Computed values

crystal & symmetry & theory & heat of formation [eV/atom] \\
\hline
triclinic Y$_{4}$Ni$_{3}$FeO$_{12}$ & P$\bar{1}$ & r²SCAN+U & -2.60 \\
monoclinic Mg$_{2}$RuZn$_{6}$ & C2/m & r2SCAN & -0.11 \\
tetragonal Sc$_{4}$PdIn$_{3}$ & P4/mmm & r2SCAN & -0.63 \\
orthorhombic Ba$_{4}$Cu$_{2}$Sc$_{2}$O$_{9}$ & Fmmm & r²SCAN+U & -2.76 \\
tetragonal NaAcF$_{4}$ & P4/mmm & r2SCAN & -3.97 \\
monoclinic Sr$_{2}$PdIn$_{3}$ & Cm & r2SCAN & -0.65 \\
tetragonal Cr$_{3}$FeRh$_{4}$ & I4/mmm & r2SCAN & -0.17 \\
hexagonal SrCoO$_{3}$ (strontium cobaltite) & P6$_{3}$/mmc & r²SCAN+U & -1.93 \\
trigonal Lu$_{3}$BiSe$_{2}$ & P$\bar{3}$m1 & r2SCAN & -1.45 \\
trigonal Rb$_{2}$NbF$_{6}$ & P$\bar{3}$m1 & r2SCAN & -3.27 \\
CaPdSn4 & P21/m & r2SCAN & -0.37 \\
Cs4RbK3Cl8 & R-3m & r²SCAN+rVV10 & -2.28 \\
orthorhombic CeMnAl$_{2}$ & Cmcm & r2SCAN & -0.36 \\
hexagonal Zr$_{2}$PdPtGa$_{2}$ & P$\bar{6}$m2 & r2SCAN & -0.88 \\
K3AgCu2F9 & P-1 & r²SCAN+U & -2.28 \\
cubic ZrRhCuSn & F$\bar{4}$3m & r2SCAN & -0.57 \\
C8H8CdN4S2 & C2/c & r²SCAN+rVV10 & -0.07 \\
monoclinic Ba$_{8}$PdPtAg$_{2}$ & P2/m & r2SCAN & -0.37 \\
LaYS2 & P4/mmm & r2SCAN & -2.30 \\
tetragonal Ca$_{3}$Pt$_{2}$Au & P4/mmm & r2SCAN & -0.91 \\
hexagonal HfPdCuAl & P$\bar{6}$m2 & r2SCAN & -0.59 \\
tetragonal TaNi$_{12}$Sn$_{3}$ & P4/mmm & r2SCAN & -0.19 \\
hexagonal YRuSn & P$\bar{6}$2m & r2SCAN & -0.55 \\
tetragonal MgNb$_{2}$Ru$_{5}$B$_{2}$ & P4/mbm & r2SCAN & -0.41 \\
Rb2Ba2UO6 & C2/m & r2SCAN & -2.81 \\
NiRh3Ir3 & P63/m & r2SCAN & 0.05 \\
monoclinic Ti$_{6}$C$_{3}$ON$_{2}$ & C2/m & r2SCAN & -1.66 \\
HfGa3 & I4/mmm & r2SCAN & -0.41 \\
trigonal FrFeMo$_{2}$O$_{8}$ & P$\bar{3}$ & r²SCAN+U & -1.98 \\
CsAgYBr5 & C2/c & r²SCAN+rVV10 & -1.68 \\
monoclinic Sc$_{4}$Ga$_{2}$Al$_{5}$ & P2/m & r2SCAN & -0.49 \\
monoclinic K$_{2}$TbErSe$_{4}$ & P2/m & r²SCAN+rVV10 & -2.06 \\